According to GGA-PBEsol, Os (P63/mmc) (+2.25% biaxial strain in the (0001) plane, other dimensions held) has a lowest ω_opt(Γ) (< 0 if imaginary) of 161.0 cm-1.
At the GGA-PBEsol level, TiSi (Cmmm) (-3% uniaxial strain along [001], other dimensions held) shows a lowest ω_opt(Γ) (< 0 if imaginary) of 172.8 cm-1.
According to GGA-PBE, trigonal tellurium has a lowest ω_opt(Γ) (< 0 if imaginary) of 82.00 cm-1.
According to MACE-MPA-0 (machine-learned potential), YInAl2N4 (Pmmm) has a lowest ω_opt(Γ) (< 0 if imaginary) of -340.1 cm-1.
At the PET-OMat-S (machine-learned potential) level, CoRuSi2 (P4mm) shows a lowest ω_opt(Γ) (< 0 if imaginary) of 148.5 cm-1.
At the MACE-MPA-0 (machine-learned potential) level, ordered AgAl0.25Ga0.75O2 (P-3m1) shows a lowest ω_opt(Γ) (< 0 if imaginary) of 27.01 cm-1.
At the PET-OMAD-S (machine-learned potential) level, ordered PtGe0.25Si0.75 (Pm) shows a lowest ω_opt(Γ) (< 0 if imaginary) of 11.78 cm-1.
According to GFN1-xTB (tight binding), AlB5P6 (P-6m2) has a lowest ω_opt(Γ) (< 0 if imaginary) of -467.7 cm-1.
At the revPBE level, BeZnSe2 (P3m1) (+4.5% shear strain between [0001] and [11-20]) (remark: doubtful: the cell isn't fully relaxed) shows a lowest ω_opt(Γ) (< 0 if imaginary) of 69.03 cm-1.
According to PET-OMat-S (machine-learned potential), ordered CuSn0.5Ge0.5O3 (R3) has a lowest ω_opt(Γ) (< 0 if imaginary) of 106.7 cm-1.
According to Tersoff (force field), ordered Ge0.375Si0.625 (Amm2) (-2.4% uniaxial strain along [010]) has a lowest ω_opt(Γ) (< 0 if imaginary) of 122.8 cm-1.
According to vdW-DF-C09, ordered AlTe0.5Se0.5 (R3m) has a lowest ω_opt(Γ) (< 0 if imaginary) of 57.17 cm-1.
At the SevenNet-l3i5 (machine-learned potential) level, SnSi3O8 (P3) shows a lowest ω_opt(Γ) (< 0 if imaginary) of -55.58 cm-1.
According to GGA-PBE, ordered Zr0.25Hf0.75O2 (P2/m) (on the lattice of ZrTi3O8) has a lowest ω_opt(Γ) (< 0 if imaginary) of 59.85 cm-1.
At the MACE-MPA-0 (machine-learned potential) level, Fe4Co4CN (P4/mmm) shows a lowest ω_opt(Γ) (< 0 if imaginary) of 104.6 cm-1.
At the PBE+D3(BJ) level, SnSSe (P63mc) shows a lowest ω_opt(Γ) (< 0 if imaginary) of -65.68 cm-1.
According to SevenNet-l3i5+D3(BJ) (machine-learned potential), TiC3O8 (C2) has a lowest ω_opt(Γ) (< 0 if imaginary) of 128.8 cm-1.
According to GGA-PBE, TaCo2Ag (P4/mmm) has a lowest ω_opt(Γ) (< 0 if imaginary) of 94.51 cm-1.
According to MACE-MPA-0 (machine-learned potential), Sc3LaO6 (R3) has a lowest ω_opt(Γ) (< 0 if imaginary) of 111.2 cm-1.
At the CHGNet 0.3.0 (machine-learned potential) level, WNbO4 (Cmmm) (remark: doubtful: it relaxed to a cell whose proportions differ from the given one's by over 8%) shows a lowest ω_opt(Γ) (< 0 if imaginary) of -86.59 cm-1.
According to SevenNet-l3i5 (machine-learned potential), Ba3EuSi8 (Cmmm) has a lowest ω_opt(Γ) (< 0 if imaginary) of -54.92 cm-1.
At the PET-OMAD-S (machine-learned potential) level, ordered Cd0.25Mg0.75S0.5Se0.5 (P3m1) shows a lowest ω_opt(Γ) (< 0 if imaginary) of 32.15 cm-1.
At the GGA-PBEsol level, NbO (niobium(II) oxide) (Pm-3m) shows a lowest ω_opt(Γ) (< 0 if imaginary) of 163.8 cm-1.
At the r²SCAN level, In2GaP3 (Imm2) shows a lowest ω_opt(Γ) (< 0 if imaginary) of 70.96 cm-1.
According to r²SCAN, ordered InAs0.5Sb0.5 (Pmn21) has a lowest ω_opt(Γ) (< 0 if imaginary) of 40.04 cm-1.
According to GGA-PBE, a sheet of ordered W0.5Mo0.5Te2 has a lowest ω_opt(Γ) (< 0 if imaginary) of 71.81 cm-1.
At the r²SCAN level, SrAl2Si2 (P-3m1) shows a lowest ω_opt(Γ) (< 0 if imaginary) of 113.0 cm-1.
According to GGA-PBE, cubic titanium(IV) oxide (Fm-3m) has a lowest ω_opt(Γ) (< 0 if imaginary) of -83.41 cm-1.
According to GGA-PBEsol, ordered Ba0.5Sr0.5TiO3 (I4mm) (+4.5% uniaxial strain along [100]) has a lowest ω_opt(Γ) (< 0 if imaginary) of -226.5 cm-1, a mean electronic dielectric constant ε∞ of 6.567 and a polarization-averaged long-wavelength refractive index of 2.563. In experiments on Ba0.5Sr0.5TiO3 (alloy, Pm-3m), the electronic permittivity is 5.43 (298 K, square of refractive index, film deposited at 25% OMR, refractive index squared) and the refractive index is 2.45 (film, at 470 nm, 298 K).
At the GGA-PBEsol level, AgCu2Ga (F-43m) (on the lattice of AgCu2Al) shows a lowest ω_opt(Γ) (< 0 if imaginary) of 133.1 cm-1.
At the PET-OMat-S (machine-learned potential) level, CrOsO6 (P4/mbm) shows a lowest ω_opt(Γ) (< 0 if imaginary) of -51.10 cm-1.
According to DFT-LDA, RuNiSi2 (P21) has a lowest ω_opt(Γ) (< 0 if imaginary) of 144.4 cm-1.